With r2SCAN meta-GGA, we obtain for an orthorhombic RuB2(110) slab (7.3-Å-thick slab) an electron work function of 5.3 eV.

Calculations on the point defect Pt_Ir in rhombohedral Zr-V-Ir compound Zr2V3Ir (R-3m) (x_Pt = 12.5%) with r2SCAN meta-GGA yield a unit-cell parameter a of 5.177 Å, a c lattice constant of 12.81 Å, a mean dopant–neighbour distance over the 6 closest atoms of 2.632 Å and a lattice volume change on a per-atom basis of 0.108 %.

With HSE06 hybrid DFT, we obtain for the (001) surface of Ni3Ge (Pmmn) (8.6 Å film) an electron work function of 5.0 eV.

Calculations on a (110) slab of Y-Sc-Cu compound YScCu (approximately 12 Å thick, indexed in the unit cell of the ordered structure) with r2SCAN meta-GGA yield a DOS near EF (about ±0.2 eV) of 1.315 states/eV per atom.

With DFT (PBEsol), we obtain for the point defect Zn_Mg (site 1 of 2) in tetragonal Mg-Cr-Pt compound Mg3CrPt12 (P4/mmm) (1/6 substitution) a substitution energy of 1.0 eV.

With r2SCAN meta-GGA, we obtain for the point defect Ta_Po in cubic Cs2PoI6 (Fm-3m) (1/4 substitution) a substitution energy of -0.9 eV.

Calculations on Hf4Zr2S3 (P-1) with r2SCAN meta-GGA yield an average nearest-neighbor distance around Hf (CN = 3) of 2.589 Å.

Calculations on the point defect Zn_Ni in monoclinic Ti3Ni4Ge2Si2 (C2/m) (1/12 substitution) with r2SCAN meta-GGA yield a substitution energy of 1.5 eV.

Calculations on the neutral point defect Ge_Ni in trigonal Pd3Ni3Ge2Si (P31m) (periodic cell with 27 atoms) with r2SCAN meta-GGA yield an average outward displacement of the defect's nearest neighbors of 0.031 Å and a maximum host-atom displacement Δr_max of 0.275 Å.

Calculations on the neutral point defect N_i in monoclinic scandium gallium aluminum nitride (Sc3GaAl2N6) (Pm) (periodic cell with 24 atoms) with HSE06 hybrid DFT yield a computed maximum gap around the Fermi energy of 1.039 eV and a computed E_LUMO − E_HOMO of 0.000 eV.

Calculations on the point defect Tl_Ge (site 1 of 3) in orthorhombic BaGe2 (1/32 substitution) with rev-vdW-DF2 (remark: doubtful: it includes the strain energy of another functional's geometry) yield a substitution energy of 0.9 eV.

With vdW-DF, we obtain for a vanadium substitutional on mercury (site 2 of 4) in orthorhombic Hg8STe7 (Fmm2) (1/16 substitution) (remark: doubtful: the moment doesn't fit the electron count, so bands are partly filled on this k-mesh) a net magnetic moment of the simulation cell (spin only) of 2.833 μB and a maximum spin magnetic moment on a single atom of 2.756 μB.